formula & symmetry & system & functional & remark & E$_{surf}$ [J/m^2] \\
\hline
AgCu3Ni2Sn2 & R-3m & (11-20) surface, 10.7 Å film & BEEF-vdW & doubtful: it includes the strain energy of another functional's geometry & 0.92 \\
Ti$_{3}$MoPt(001) & No. 63 & 8.8 Å film & DFT-r2SCAN & - & 2.26 \\
Mg$_{2}$CuAl(11-20) & No. 194 & 10.9 Å film & DFT-HSE06 & doubtful: it includes the strain energy of another functional's geometry & 0.94 \\
Fr$_{2}$Na$_{3}$Br$_{5}$(010) & No. 12 & 4.7 Å film & DFT-r2SCAN & - & 0.16 \\
YCrO4 & I41/amd & (110) surface, 5.0 Å film & DFT-r2SCAN & - & 0.82 \\
HfSnSe$_{2}$Te$_{2}$(010) & No. 12 & 7.7 Å film & DFT-r2SCAN & doubtful: it includes the strain energy of another functional's geometry & 0.42 \\
CdHgZnSe$_{3}$(010) & No. 8 & 4.2 Å film & SCAN+rVV10 & doubtful: it includes the strain energy of another functional's geometry & 0.32 \\
La$_{2}$NiGaSi$_{2}$(100) & No. 44 & 6.2 Å film & HSE03 & doubtful: it includes the strain energy of another functional's geometry & 1.39 \\
EuIn$_{4}$(100) & No. 12 & 11.1 Å film & DFT-HSE06 & doubtful: it includes the strain energy of another functional's geometry & 0.62 \\
ZrTi$_{4}$Ir(100) & No. 12 & 16.1 Å film & rev-vdW-DF2 & doubtful: it includes the strain energy of another functional's geometry & 2.50 \\
Sr2BiI & R-3m & (11-20) surface, 4.9 Å film & DFT-HSE06 & - & 0.43 \\
LaIrIn$_{4}$(001) & No. 51 & 14.9 Å film & r2SCAN+SOC & doubtful: it includes the strain energy of another functional's geometry & 0.91 \\
MgPd$_{5}$Ag$_{4}$(101) & No. 123 & 12.3 Å film & DFT-r2SCAN & - & 1.48 \\
Pt$_{2}$Cu(100) & No. 63 & 3.8 Å film & DFT-HSE06 & doubtful: it includes the strain energy of another functional's geometry & 1.87 \\
AgGaSTe & Cc & (010) surface, 4.2 Å film & mBEEF & doubtful: it includes the strain energy of another functional's geometry & 0.18 \\
TaMn$_{2}$Ge(110) & No. 225 & 8.3 Å film & CHGNet 0.3.0 (machine-learned potential) & - & 1.13 \\
SrScPt2Zn & I-4m2 & (100) surface, 10.4 Å film & OFR2 & doubtful: it includes the strain energy of another functional's geometry & 1.13 \\
Rh$_{3}$Ni$_{4}$(001) & No. 139 & 12.2 Å film & DFT-r2SCAN & - & 2.38 \\
ordered W$_{0.75}$Mo$_{0.25}$C(100) & No. 44 & 4.3 Å film & r2SCAN+SOC & doubtful: it includes the strain energy of another functional's geometry & 3.94 \\
Hf$_{3}$Rh$_{2}$CuGaAl$_{2}$(010) & No. 38 & 12.4 Å film & r2SCAN+SOC & doubtful: it includes the strain energy of another functional's geometry & 2.33 \\
ordered NbNiGe$_{0.5}$Si$_{0.5}$(010) & No. 26 & 14.2 Å film & DFT-HSE06 & doubtful: it includes the strain energy of another functional's geometry & 2.61 \\
PtAu(101) & No. 129 & 10.6 Å film & BEEF-vdW & doubtful: it includes the strain energy of another functional's geometry & 1.15 \\
Mn2Al & I4/mmm & (101) surface, 10.5 Å film & DFT-PBEsol & doubtful & 3.40 \\
CsGaSe$_{2}$(100) & No. 15 & 10.5 Å film & DFT-r2SCAN & - & 0.21 \\